Simulation summary

crystal  symmetry  theory  remark  result
AuBa2P  Fm-3m  r2SCAN  -  hole conductivity effective mass (directional harmonic mean) 0.266 m0
Ca4PSbO  I4mm  r2SCAN  -  hole conductivity effective mass (directional harmonic mean) 0.371 m0
Bi2AuAgO4  C2/m  HSE06  -  hole conductivity effective mass (directional harmonic mean) 1.490 m0; Hill shear modulus 20.48 GPa; Hill Young's modulus EH 53.41 GPa; maximum phonon frequency at Γ (simulation cell) 658.6 cm-1; AuBiO2–AgBiO2 mixing energy (C2/m endmembers as reference) -3.350 meV per atom; Poisson's ratio (Voigt–Reuss–Hill average) 0.304
Cd6SeS5  P-62m  mBJ  doubtful  hole conductivity effective mass (directional harmonic mean) 0.601 m0